Calculated properties

H<sub>2</sub>O<sub>2</sub> on an a-SiO<sub>2</sub> surface with an OH density of 4.1 nm⁻², molecular adsorption, coverage 0.69 nm⁻² | r²SCAN+rVV10 (remark: one small patch, and a learned potential made the glass; the surface is metastable, as it has a lower form) | d<sub>min</sub>(H···O) for O-H···O hydrogen bonds donated by the surface 1.67 Å | largest change in oxygen-hydrogen bond length on adsorption 0.012 Å | largest Δd(O-O) on adsorption -0.001 Å
N,N'-dimethylacetamidine adsorbed on hydroxylated α-Al2O3(0001), with 15.3 bridging OH per nm², molecular adsorption, coverage 0.73 nm⁻² | r²SCAN+rVV10 | shortest H···O hydrogen-bond distance (adsorbate N-H donor) 1.81 Å | largest change in nitrogen-hydrogen bond length on adsorption 0.027 Å | largest change in carbon-nitrogen bond length on adsorption -0.015 Å | largest change in carbon-hydrogen bond length on adsorption 0.010 Å
(3-aminopropyl)triethoxysilane adsorbed on Si(100)-(2×1), with one OH and one H on each dimer, and every OH on the same side of the row, molecular adsorption, coverage 0.42 nm⁻² | r²SCAN+rVV10 | shortest H···N hydrogen-bond distance (surface O-H donor) 1.65 Å | largest change in silicon-oxygen bond length on adsorption -0.015 Å | largest change in carbon-oxygen bond length on adsorption 0.014 Å | largest Δd(C-C) on adsorption 0.010 Å
SiMe3(OMe) adsorbed on 4H-SiC(0001), with one OH on each top Si atom, molecular adsorption, coverage 1.02 nm⁻² | r²SCAN+rVV10 (remark: an idealized termination) | d<sub>min</sub>(H···O) for O-H···O hydrogen bonds donated by the surface 1.85 Å | largest change in silicon-oxygen bond length on adsorption 0.014 Å | largest change in carbon-oxygen bond length on adsorption 0.013 Å
SO2 adsorbed on TiN(111), with a full layer of NH in the places of the next N, coverage 1.08 per nm², intact | r²SCAN+rVV10 (remark: an idealized termination) | shortest H···O hydrogen-bond distance (surface N-H donor) 2.01 Å | largest change in sulfur-oxygen bond length on adsorption 0.037 Å